First-principles data

r²SCAN gives the (111) surface of Ni4N in Pm-3m (ending in half a plane of N over 4 Ni) a tensile surface stress averaged over directions of 1.5 N/m.
r²SCAN gives a (101̄0)-oriented 8H-CSi surface in P6₃mc (terminated by half a plane of Si₂C₂, with Si₃C₃ beneath) a tensile surface stress averaged over directions of 3.1 N/m.
r²SCAN gives the (001) surface of Sc2MgPd4Al in P4/mmm (ending in half a plane of ScMg over 2 Pd) a tensile surface stress averaged over directions of 1.3 N/m.
r2SCAN+rVV10 gives a (102)-oriented C₁₆H₁₂NiO₁₂ surface in P1̄ (H-terminated, with half a plane of H, O, O and CO₂ beneath) a tensile surface stress averaged over directions of 0.5 N/m.
r²SCAN gives the (100) surface of BaY4S6 in Cmcm (ending in BaY4S6 over BaY4S6) a tensile surface stress averaged over directions of 0.6 N/m.
r2SCAN+rVV10 predicts that a (131)-oriented La₆Sb₅Te surface in C2/m (La₆Sb₅Te-terminated, with La₆Sb₅Te beneath) has a tensile surface stress averaged over directions of 0.9 N/m.
r²SCAN gives the (100) surface of Y3ZnAl2 in P4/mmm (ending in half a plane of ZnAl2 over 3 Y) a tensile surface stress averaged over directions of 0.7 N/m.
r²SCAN predicts that a (001)-oriented HO₂Y surface in P2₁/m (O-terminated, with H beneath) has a tensile surface stress averaged over directions of 1.0 N/m.
r²SCAN predicts that a (100)-oriented half-Heusler AuErSn surface in F4̄3m (terminated by half a plane of Au, with ErSn beneath) (remark: 4f levels left out) has a tensile surface stress averaged over directions of 0.2 N/m.
r²SCAN predicts that a (100)-oriented AuPdZn₂ surface in P4/mmm (terminated by half a plane of Zn, with PdAu beneath) has a tensile surface stress averaged over directions of 1.3 N/m.
r²SCAN gives a (101)-oriented GaPtY surface in Pnma (YPt-terminated, with Y beneath) a tensile surface stress averaged over directions of 0.9 N/m.
r²SCAN predicts that a (001)-oriented AuPdY₂ surface in P2₁/m (Y-terminated, with Au beneath) has a tensile surface stress averaged over directions of 1.3 N/m.